First-principles data

Crystal & Symmetry & Case & Functional & Remark & Result \\
\hline
sodium lithium zinc selenide (NaLiZnSe2) & C2/m & (010) face, 8.1-Å-thick slab & HSE06 hybrid DFT & - & theoretical smallest direct gap 2.801 eV \\
Hf-Co-Al compound HfCoAl2 & P4/mmm & Ta dopant on a Hf site (TaHf), substituted fraction x = 1/8 & r2SCAN+rVV10 & doubtful & net μ_spin per cell 5.989 Bohr magnetons \\
Ta-V-W compound Ta3VW2 & P4/mmm & (110) face, 4.5-Å-thick slab & DFT (PBEsol) & - & work function Φ 4.7 eV \\
LiBS2 (lithium metathioborate) & I-42d & - & RPA@r2SCAN & - & formation energy per atom -1.0 eV atom⁻¹ \\